Simulation summary

- thermal ALD of cobalt films on Co(0001) from CoH(PF3)4, with H2O as the second reactant, doses: 10 Pa for 2 s then 100 Pa for 10 s, with 5 s purges: a mean-field microkinetic model on rev-vdW-DF2 (worse than guessing on published processes) (remark: this model missed its lab check; may miss an oxide, with no Hubbard U; unlimited, CVD-like growth from an endless supply of gas, with solid Co3O4 favoured; the precursor alone deposits more if its residues can form a compound) net growth per cycle of cobalt at a deposition temperature of 300 °C 1.1 atoms/nm², net growth per cycle of cobalt at a deposition temperature of 400 °C 1.5 atoms/nm²
- thermal ALD of CoSi2 on Co/Si-terminated CoSi2(110) from Co(acac)2, then SiCl4, then H2, doses: 10 Pa for 2 s then 100 Pa for 10 s then 100 Pa for 10 s, with 5 s purges, acac: acetylacetonate: a mean-field microkinetic model on optB88-vdW//rev-vdW-DF2 (worse than guessing on published processes) (remark: this model missed its lab check; the model has no sink for the precursor's carbon, so any that stays limits growth; some by-products' volatility is assumed; saturation is unsure, as dense layers rebuild the surface; no growth of CoSi2, with solid SiO2 favoured; that may be false, as this functional puts deposition too far uphill; not yet steady) net growth per cycle of cobalt at a deposition temperature of 300 °C 0.00 atoms/nm², net growth per cycle of silicon at a deposition temperature of 300 °C 0.0070 atoms/nm²